First-principles data

Formula & Symmetry & System & Theory & Remark & Franck–Condon shift d$_{FC}$ in charge state 0, from the geometry of charge state -1 [eV] & S$_{HR}$ in charge state 0, from the geometry of charge state -1 & Effective phonon energy ħΩ in charge state 0, along the 0/-1 configuration coordinate [meV] & Franck–Condon shift d$_{FC}$ in charge state -1, from the geometry of charge state 0 [eV] & S$_{HR}$ in charge state -1, from the geometry of charge state 0 & Effective phonon energy ħΩ in charge state -1, along the 0/-1 configuration coordinate [meV] \\
\hline
monoclinic HfO2 & P21/c & interstitial Ru, net spin 0 μB at charge 0 and 1 μB at charge -1, in a metastable form at charge 0 & HSE06 & a lower electronic state was found; one charge is never the lowest (negative U); such values missed their lab check & 1.58 & 43 & 32 & 1.54 & 55 & 24 \\